DFT results

With r²SCAN, we obtain for CoBiS in Pmn21 (remark: without LO-TO splitting) an ω_max(Γ) of 325 cm^-1.
With r²SCAN, we obtain for CaCuAl in P-62m a formation energy of -0.25 eV/atom.
With r²SCAN, we obtain for B2PAs in P-4m2 (remark: without LO-TO splitting) an ω_max(Γ) of 767 cm^-1.
Calculations on NbPt6Ga in P4/mmm with BEEF-vdW yield a formation energy of -0.55 eV/atom.
Calculations on FrCs3Cl4 in Cmmm with GGA-PBEsol yield a formation energy of -2.00 eV/atom.
With TM, we obtain for AuSnBi in F-43m a formation energy of -0.05 eV/atom.
With r²SCAN, we obtain for IrAsS in Pca21 a crystallographic density Dx of 10.13 g/cm³, a mean NN distance of 2.345 Å, a lattice parameter a of 5.812 Å, a lattice parameter b of 5.816 Å, a c of 5.807 Å and an average nearest-neighbor distance at the 4-coordinate As site of 2.409 Å. When IrAsS (pyrite-type derivative) is measured, the density is 10.23 g/cm³ (298 K, X-ray density).
Calculations on CuNbO3 in C2/m with GGA-PBEsol (remark: without LO-TO splitting) yield an ω_max(Γ) of 877 cm^-1.
Calculations on MgPtPd2 in P4/mmm (+2% biaxial strain in the (001) plane, other dimensions held) with GGA-PBEsol (remark: without LO-TO splitting) yield an ω_max(Γ) of 254 cm^-1.
Calculations on TiVAl2 in I4/mmm with HISS (remark: without LO-TO splitting) yield an ω_max(Γ) of 334 cm^-1.
With MACE-MPA-0 (machine-learned potential), we obtain for Cs3Au2Br in P4/mmm a VRH shear modulus G of 5.84 GPa, an isotropic Young's modulus in the Voigt–Reuss–Hill (VRH) scheme of 15.02 GPa, an elastic constant C11 of 22.68 GPa, an elastic constant C12 of 5.69 GPa, an elastic constant C13 of 6.97 GPa and an elastic constant C33 of 21.10 GPa.
With r²SCAN, we obtain for ZrIr2Cu in P4/mmm an in-plane ρ0 × λ (⊥ c) of 8.661 10⁻¹⁶ Ω m² and a ρλ figure of merit for c-axis transport of 19.75 10⁻¹⁶ Ω m².